DFT results

Q: What does r2SCAN+rVV10 give for the reaction HfCp(NMe2)3 → Hf(C5H5)(NMe2)2* + NMe2* (HfCp(NMe2)3 = (cyclopentadienyl)tris(dimethylamido)hafnium) at a full inhibitor layer of trichloro(propyl)silane (bound by Si(nPr)Cl3 → SiC3H7Cl2* + Cl*; 2.0 per nm²) on clean Cu(111) surface (1.48 nm² surface unit cell) (remark: an unconfirmed saddle; the inhibitors move aside, over an unknown barrier)?
A: The transition-state Hf–N distance (reacting atoms) is 3.05 angstrom and the transition-state N–Cu distance (reacting atoms) is 2.07 angstrom.